Simulation summary

(111) face of bare nickel, ordered monolayer of the phosphonic acid C6H7O3P (R-PO(OH)2 → RPO3H* + ½ H2, R = phenyl) by BEEF-vdW on rev-vdW-DF2 geometries (remark: not checked against measurements; a small difference, which magnifies errors) -> differential reaction energy per molecule from 3.21 to 3.85 molecules/nm² (negative = favorable) -2.1 eV, differential reaction energy per molecule from 3.85 to 4.81 molecules/nm² (negative = favorable) 0.3 eV
bare TiN(100) surface, ordered monolayer of the alkyne C12H5F17 (R-C≡CH → RCC* + ½ H2, R = 1H,1H,2H,2H-perfluorodecyl) by rev-vdW-DF2 (remark: not checked against measurements; a small difference, which magnifies errors) -> differential reaction energy per molecule from 2.80 to 3.20 molecules/nm² (negative = favorable) -0.7 eV, differential reaction energy per molecule from 3.20 to 3.74 molecules/nm² (negative = favorable) -0.9 eV
bare rutile TiO2(110), ordered monolayer of the amine C12H27N (R-NH2 → RNH2*, R = dodecyl) by BEEF-vdW on rev-vdW-DF2 geometries (remark: not checked against measurements; sensitive to the slab's thickness; a small difference, which magnifies errors; at one density or more, not every molecule is bonded to the surface) -> differential reaction energy per molecule from 3.49 to 5.23 molecules/nm² (negative = favorable) -1.7 eV
bare TiC(100) surface, ordered monolayer of the phosphonic acid C12H27O3P (R-PO(OH)2 → RPO3H* + ½ H2, R = dodecyl) by rev-vdW-DF2 (remark: not checked against measurements; a small difference, which magnifies errors) -> differential reaction energy per molecule from 3.06 to 3.57 molecules/nm² (negative = favorable) -3.7 eV, differential reaction energy per molecule from 3.57 to 4.29 molecules/nm² (negative = favorable) -2.6 eV
bare GaN(10$\bar{1}$0) surface, ordered monolayer of the phosphonic acid C12H11O3P (R-PO(OH)2 → RPO3H* + H*, R = biphenyl-4-yl, H* on a surface anion) by BEEF-vdW on rev-vdW-DF2 geometries (remark: not checked against measurements; a small difference, which magnifies errors; at one density or more, protons moved, so the layer isn't quite the equation's product) -> differential reaction energy per molecule from 2.43 to 3.04 molecules/nm² (negative = favorable) -6.1 eV, differential reaction energy per molecule from 3.04 to 4.06 molecules/nm² (negative = favorable) -1.7 eV
bare AlN(10-10), ordered monolayer of the carboxylic acid C8H8O2 (R-COOH → RCOO* + H*, R = benzyl, H* on a surface anion) by BEEF-vdW on rev-vdW-DF2 geometries (remark: not checked against measurements; a small difference, which magnifies errors) -> differential reaction energy per molecule from 2.59 to 3.24 molecules/nm² (negative = favorable) -5.0 eV, differential reaction energy per molecule from 3.24 to 4.32 molecules/nm² (negative = favorable) -2.4 eV
4H-polytype SiC(0001) with every topmost Si atom bearing one OH, ordered monolayer of the silanetriol C12H25F3O3Si (O-H* + R-Si(OH)3 → O-Si(OH)2R* + H2O, R = 12,12,12-trifluorododecyl) by optB88-vdW on rev-vdW-DF2 geometries (remark: not checked against measurements; on the hexagonally stacked one of this polytype's two terraces; the silanes aren't cross-linked; a small difference, which magnifies errors) -> differential reaction energy per molecule from 3.49 to 4.07 molecules/nm² (negative = favorable) -1.6 eV, differential reaction energy per molecule from 4.07 to 4.88 molecules/nm² (negative = favorable) 2.5 eV
(110) face of bare molybdenum, ordered monolayer of the carboxylic acid C13H10O2 (R-COOH → RCOO* + ½ H2, R = biphenyl-4-yl) by BEEF-vdW on rev-vdW-DF2 geometries (remark: not checked against measurements; a small difference, which magnifies errors; at one density or more, a carboxylate has bent over, and binds through its carbon too) -> differential reaction energy per molecule from 3.58 to 4.09 molecules/nm² (negative = favorable) -1.5 eV
bare tetragonal SrTiO3(001), TiO2-ended, ordered monolayer of the phosphonic acid C8H19O3P (R-PO(OH)2 → RPO3H* + H*, R = octyl, H* on a surface anion) by r²SCAN+rVV10 on rev-vdW-DF2 geometries (remark: not checked against measurements; a small difference, which magnifies errors; at one density or more, a proton has passed between the heads, so the equation gives their average form) -> differential reaction energy per molecule from 3.30 to 4.95 molecules/nm² (negative = favorable) -1.9 eV
bare RuO$_2$(110) surface, ordered monolayer of the amine C18H39N (R-NH2 → RNH2*, R = octadecyl) by BEEF-vdW on rev-vdW-DF2 geometries (remark: not checked against measurements; r2SCAN+rVV10's magnetism here may be an artefact; a small difference, which magnifies errors; at one density or more, without spin, though the layer may be magnetic) -> differential reaction energy per molecule from 2.55 to 3.40 molecules/nm² (negative = favorable) -1.8 eV, differential reaction energy per molecule from 3.40 to 5.10 molecules/nm² (negative = favorable) -1.0 eV
bare NiAl(110) surface, ordered monolayer of the thiol C2H6S (R-SH → RS* + ½ H2, R = ethyl) by optB88-vdW on rev-vdW-DF2 geometries (remark: not checked against measurements; a small difference, which magnifies errors) -> differential reaction energy per molecule from 3.46 to 4.33 molecules/nm² (negative = favorable) -1.2 eV
α-quartz SiO2(0001) with 9.7 geminal silanols per nm², ordered monolayer of the silanetriol C6H3F5O3Si (O-H* + R-Si(OH)3 → O-Si(OH)2R* + H2O, R = pentafluorophenyl) by rev-vdW-DF2 (remark: not checked against measurements; the silanes aren't cross-linked; a small difference, which magnifies errors; at one density or more, includes a rearrangement of the surface) -> differential reaction energy per molecule from 2.44 to 3.25 molecules/nm² (negative = favorable) -0.1 eV
bare Ta(110), ordered monolayer of the phosphonic acid C6H7O3P (R-PO(OH)2 → RPO3H* + ½ H2, R = phenyl) by r²SCAN+rVV10 on rev-vdW-DF2 geometries (remark: not checked against measurements; a small difference, which magnifies errors; at one density or more, a proton has passed between the heads, so the equation gives their average form; at one density or more, a ring has leant over, and binds through its carbons) -> differential reaction energy per molecule from 4.35 to 5.21 molecules/nm² (negative = favorable) 0.1 eV
bare wurtzite ZnO(10-10), ordered monolayer of the carboxylic acid C3H6O2 (R-COOH → RCOO* + H*, R = ethyl, H* on a surface anion) by rev-vdW-DF2 (remark: not checked against measurements; a small difference, which magnifies errors) -> differential reaction energy per molecule from 2.98 to 3.98 molecules/nm² (negative = favorable) -1.5 eV, differential reaction energy per molecule from 3.98 to 4.47 molecules/nm² (negative = favorable) -1.1 eV
(0001) face of bare cobalt, ordered monolayer of the carboxylic acid C8H8O2 (R-COOH → RCOO* + ½ H2, R = benzyl) by r²SCAN+rVV10 on rev-vdW-DF2 geometries (remark: not checked against measurements; a small difference, which magnifies errors) -> differential reaction energy per molecule from 3.17 to 3.81 molecules/nm² (negative = favorable) -1.8 eV, differential reaction energy per molecule from 3.81 to 4.76 molecules/nm² (negative = favorable) -1.2 eV
(111) face of bare palladium, ordered monolayer of the phosphonic acid C12H27O3P (R-PO(OH)2 → RPO3H* + ½ H2, R = dodecyl) by BEEF-vdW on rev-vdW-DF2 geometries (remark: not checked against measurements; r2SCAN+rVV10's magnetism here may be an artefact; a small difference, which magnifies errors; at one density or more, without spin, though the layer may be magnetic) -> differential reaction energy per molecule from 3.81 to 4.36 molecules/nm² (negative = favorable) -0.1 eV, differential reaction energy per molecule from 4.36 to 5.09 molecules/nm² (negative = favorable) 0.9 eV
adsorbate-free rutile-type SnO$_2$(110), ordered monolayer of the sulfonic acid C4H10O3S (R-SO3H → RSO3* + H*, R = butyl, H* on a surface anion) by r²SCAN+rVV10 on rev-vdW-DF2 geometries (remark: not checked against measurements; sensitive to the slab's thickness; a small difference, which magnifies errors) -> differential reaction energy per molecule from 2.33 to 3.11 molecules/nm² (negative = favorable) -1.9 eV
Si(111), with one OH on each top Si atom, ordered monolayer of the silanetriol C10H7F17O3Si (O-H* + R-Si(OH)3 → O-Si(OH)2R* + H2O, R = 1H,1H,2H,2H-perfluorodecyl) by BEEF-vdW on rev-vdW-DF2 geometries (remark: not checked against measurements; the silanes aren't cross-linked; a small difference, which magnifies errors) -> differential reaction energy per molecule from 2.23 to 2.61 molecules/nm² (negative = favorable) -1.5 eV, differential reaction energy per molecule from 2.61 to 3.13 molecules/nm² (negative = favorable) -1.4 eV
bare Mo$_2$N(001) in its β phase, ordered monolayer of the thiol C8H18S (R-SH → RS* + ½ H2, R = octyl) by optB88-vdW on rev-vdW-DF2 geometries (remark: not checked against measurements; r2SCAN+rVV10's magnetism here may be an artefact; the uncoated surface has a lower, rebuilt form; a small difference, which magnifies errors) -> differential reaction energy per molecule from 3.69 to 5.54 molecules/nm² (negative = favorable) -2.5 eV
hydroxylated α-Al2O3(0001), with 15.3 bridging OH per nm², ordered monolayer of the aminosilane C10H12F5NSi (O-H* + R-SiMe2(NMe2) → O-SiMe2R* + HNMe2, R = pentafluorophenyl) by optB88-vdW on rev-vdW-DF2 geometries (remark: not checked against measurements; a small difference, which magnifies errors) -> differential reaction energy per molecule from 2.04 to 2.56 molecules/nm² (negative = favorable) 0.7 eV
bare RuAl(110) surface, ordered monolayer of the sulfonic acid C8H18O3S (R-SO3H → RSO3* + ½ H2, R = octyl) by BEEF-vdW on rev-vdW-DF2 geometries (remark: not checked against measurements; r2SCAN+rVV10's magnetism here may be an artefact; a small difference, which magnifies errors) -> differential reaction energy per molecule from 3.19 to 3.99 molecules/nm² (negative = favorable) -2.4 eV
bare Ir(111), ordered monolayer of the thiol C11H24OS (R-SH → RS* + ½ H2, R = 11-hydroxyundecyl) by BEEF-vdW on rev-vdW-DF2 geometries (remark: not checked against measurements; a thicker slab probably binds a little more strongly; a small difference, which magnifies errors) -> differential reaction energy per molecule from 3.93 to 4.49 molecules/nm² (negative = favorable) -1.8 eV, differential reaction energy per molecule from 4.49 to 5.24 molecules/nm² (negative = favorable) -0.2 eV
(110) face of bare niobium, ordered monolayer of the thiol C4H10S (R-SH → RS* + ½ H2, R = butyl) by r²SCAN+rVV10 on rev-vdW-DF2 geometries (remark: not checked against measurements; a small difference, which magnifies errors) -> differential reaction energy per molecule from 3.72 to 4.34 molecules/nm² (negative = favorable) -3.3 eV, differential reaction energy per molecule from 4.34 to 5.21 molecules/nm² (negative = favorable) -2.0 eV
hydroxyl-terminated monoclinic HfO$_2$($\bar{1}$11) (2.3 terminal + 2.3 bridging OH per nm²), ordered monolayer of the silanetriol C18H40O3Si (O-H* + R-Si(OH)3 → O-Si(OH)2R* + H2O, R = octadecyl) by r²SCAN+rVV10 on rev-vdW-DF2 geometries (remark: not checked against measurements; the silanes aren't cross-linked; a small difference, which magnifies errors; at one density or more, protons moved, so the layer isn't quite the equation's product; at one density or more, includes a rearrangement of the surface) -> differential reaction energy per molecule from 2.29 to 4.58 molecules/nm² (negative = favorable) -1.9 eV
(110) face of bare copper, ordered monolayer of the thiol C6H6S (R-SH → RS* + ½ H2, R = phenyl) by rev-vdW-DF2 (remark: not checked against measurements; without the metal adatoms that real thiolates bind; a thicker slab binds a little more weakly; a small difference, which magnifies errors; at one density or more, a ring has leant over, and binds through its carbons) -> differential reaction energy per molecule from 3.19 to 3.72 molecules/nm² (negative = favorable) -1.2 eV
bare Al(111), ordered monolayer of the thiol C6H6S (R-SH → RS* + ½ H2, R = phenyl) by rev-vdW-DF2 (remark: not checked against measurements; a thicker slab binds a little more weakly; a small difference, which magnifies errors) -> differential reaction energy per molecule from 3.63 to 4.15 molecules/nm² (negative = favorable) -1.1 eV, differential reaction energy per molecule from 4.15 to 4.84 molecules/nm² (negative = favorable) -0.7 eV
bare β-Ga2O3(010), ordered monolayer of the alcohol C18H38O (R-OH → RO* + H*, R = octadecyl, H* on a surface anion) by optB88-vdW on rev-vdW-DF2 geometries (remark: not checked against measurements; the uncoated surface has a lower, rebuilt form; a small difference, which magnifies errors; at one density or more, includes a rearrangement of the surface) -> differential reaction energy per molecule from 1.46 to 2.91 molecules/nm² (negative = favorable) -3.5 eV
clean β-Mo$_2$N-structure W$_2$N(001), tetragonal phase, ordered monolayer of the thiol C10H5F17S (R-SH → RS* + ½ H2, R = 1H,1H,2H,2H-perfluorodecyl) by rev-vdW-DF2 (remark: not checked against measurements; the uncoated surface has a lower, rebuilt form; a small difference, which magnifies errors) -> differential reaction energy per molecule from 2.18 to 2.73 molecules/nm² (negative = favorable) -3.0 eV, differential reaction energy per molecule from 2.73 to 3.64 molecules/nm² (negative = favorable) -2.7 eV
bare (001)-oriented monoclinic WO$_3$ surface, ordered monolayer of the phosphonic acid C11H26NO3P (R-PO(OH)2 → RPO3H* + H*, R = 11-aminoundecyl, H* on a surface anion) by rev-vdW-DF2 (remark: not checked against measurements; a small difference, which magnifies errors; at one density or more, protons moved, so the layer isn't quite the equation's product) -> differential reaction energy per molecule from 1.84 to 3.69 molecules/nm² (negative = favorable) -2.8 eV
bare θ-TaN(0001), Ta termination, ordered monolayer of the phosphonic acid C8H19O3P (R-PO(OH)2 → RPO3H* + ½ H2, R = octyl) by r²SCAN+rVV10 on rev-vdW-DF2 geometries (remark: not checked against measurements; the uncoated surface has a lower, rebuilt form; a small difference, which magnifies errors; at one density or more, a head's P has sunk onto the metal, so it's no plain phosphonate; at one density or more, a packing that reacted further is lower, so the layer may not last; at one density or more, a proton has passed between the heads, so the equation gives their average form) -> differential reaction energy per molecule from 3.36 to 3.84 molecules/nm² (negative = favorable) -6.6 eV, differential reaction energy per molecule from 3.84 to 4.48 molecules/nm² (negative = favorable) -3.1 eV
bare (001)-oriented monoclinic ZrO$_2$ surface, ordered monolayer of the sulfonic acid C8H18O3S (R-SO3H → RSO3* + H*, R = octyl, H* on a surface anion) by BEEF-vdW on rev-vdW-DF2 geometries (remark: not checked against measurements; the surface may rebuild to a lower form; a small difference, which magnifies errors; at one density or more, includes a rearrangement of the surface) -> differential reaction energy per molecule from 2.48 to 3.73 molecules/nm² (negative = favorable) -2.2 eV
(111) face of bare silver, ordered monolayer of the alkyne C6H10 (R-C≡CH → RCC* + ½ H2, R = butyl) by optB88-vdW on rev-vdW-DF2 geometries (remark: not checked against measurements; a small difference, which magnifies errors) -> differential reaction energy per molecule from 3.97 to 4.63 molecules/nm² (negative = favorable) -0.3 eV, differential reaction energy per molecule from 4.63 to 5.56 molecules/nm² (negative = favorable) -0.4 eV